Calculated properties

Within r2SCAN+U, Sm2MnTiO6 in P21/c (at 300 K) is found to have a force from third-order IFCs as % of that from second-order IFCs at classical thermal displacements of 15, a four-phonon scattering as a percentage of all scattering of heat-carrying phonons of 9 and a percentage contribution of tunneling to thermal conductivity of 12.